Simulation summary

Formula & Space group & Functional & Cell volume per atom [A^3/atom] \\
\hline
Cs2KPuCl6 & P21/c & r2SCAN+rVV10 & 34.8 \\
Mg3Rh2PtZn3 & P-62m & DFT-r2SCAN & 15.2 \\
Mg$_{14}$ZnNiO$_{16}$ & P4/mmm, no. 123 & r2SCAN+U & 9.3 \\
YIrIn5 & P4/mmm & DFT-r2SCAN & 22.9 \\